Simulation summary

Compound, System, Method, Remark, +2/+1 CTL referenced to the VBM of amorphous InGaZnO4 [eV]
Cu on Ga's site with added H near the interface of amorphous SiO2 on amorphous InGaZnO4, 2.8 Å into the amorphous InGaZnO4 from interface 1, HSE, one site in one model; a metastable level; involves a charge at which the stack's own anions bond to each other; not checked against measurements, 1.24